Compound  Case  Functional  Average nearest-neighbor distance ⟨dNN⟩ [Å]  Distance between the top and bottom atomic planes of the slab [Å]  Minimum distance between any two atoms [Å]
(1 0 0) ramsdellite-type titanium dioxide surface  thickness t = 14.1 Å  r2SCAN meta-GGA  1.858  13.65  1.828